adsorbate-free Mo(110), band of the C-H stretch of CH bonded to two C and three Mo (mixed with the C-H stretch of CH bonded to two C, Mo and Pt; the higher in wavenumber of 2 such; one mode per cell) at the reacting site after the step Pt(MeCp)Me3 → Pt(MeCp)Me2* + Me*, cell area 1.1 nm² / PBEsol (remark: other bonds also changed, which the equation doesn't show; the product may have lower forms) / mean bond length ⟨r⟩ of the stretching bonds 1.108 angstrom
polar Pca2₁ HfO2 containing Sr on 6.25% of cation sites together with compensating O-site vacancies on 3.12% of O sites, Hf30Sr2O62 SQS supercell, one configuration, matched to the polar phase's (001) plane at -2% biaxial strain, own lowest-energy orientation / r2SCAN+rVV10 (remark: not checked against measurements) / energy difference from the polar Pca2_1 film, E − E_film(Pca2_1) -24.0 meV per formula unit
Os2Al3 (No. 139), unsupported 0.36-nm-thick nanosheet with (101) faces, made, 6-layer slab, Al-terminated on both sides, outermost Al–Al interlayer spacing 0.59 Å before relaxation, transport along [010] at 300 K, projected onto atomic spheres / r2SCAN / G_layer/G_total (ballistic, layer 1 from the top, Al) 3.1 % / G_layer/G_total (ballistic, layer 2 from the top, Al) 3.8 % / G_layer/G_total (ballistic, layer 3 from the top, Os) 43.2 %
wet-chemical oxidation of the Si-H bond in a Si(SiH3)F2-H cluster representing silicon by aqueous ClO⁻, 3 additional explicit water molecules, 1 M etchant, stepwise oxidation, alternative to the lowest pathway found / r2SCAN-D4/SMD//B3LYP-D4 (remark: this method missed its lab check; rough, as a constrained structure stands in for a saddle; only the oxidant's O transfer was searched, and its Cl transfer may be much faster) / activation free energy at 25 °C (largest rise from the reactants or any earlier minimum) 46.0 kJ/mol